* AlHfNbO6 (P42nm): BLYP computed maximum bandgap in the neighbourhood of the Fermi energy 2.563 eV, computed ε(lowest unoccupied) − ε(highest occupied) 2.563 eV
* MoTa2CN2 (Pm, No. 6): PBEsol+DMFT max. long-lived d moment (PM state) 0.047 μ_B, maximum equal-time d-shell moment 1.693 μ_B, quasiparticle mass renormalization 1.049